First-principles data

With DFT-PBEsol, we obtain for RuBi2 (C2/m) a mean atomic volume of 25 A^3/atom.
With DFT-PBEsol, we obtain for Cd2V3O8 (C2/m) a magnetic moment of 0.2 Bohr magnetons per atom.
Calculations on Sn3ZrS4Se4 (P2/m) with PET-MAD-S 1.6+D3(BJ) (machine-learned potential) yield a formation energy from the elements of -0.8 eV/atom.
Calculations on KLaTi2O6 (C2/m) with SevenNet-l3i5+D3(BJ) (machine-learned potential) yield a bulk modulus K of 94 GPa.
With MACE-MPA-0 (machine-learned potential), we obtain for FePd5Sb (P4/mmm) (under uniaxial strain of -2.25% in the [110] direction, other dimensions fixed) an energy relative to the unstrained structure of 6.043 meV per atom and an applied uniaxial stress (σ > 0 for tension) of -5.364 GPa.
Calculations on Ta15Ru (Pm-3m) with AM05 yield a mean density of states in a window of roughly ±0.4 eV centred on EF of 1.171 states/eV per atom.
With sX-LDA, we obtain for Na2AgTl3S6 (C2/m) (biaxial ε∥ = +0.75%, (001) plane) a calculated band gap of 0.8 eV.
With PET-OMAD-S (machine-learned potential), we obtain for Sc5SiS4 (I4/m) a mean atomic volume of 18 A^3/atom.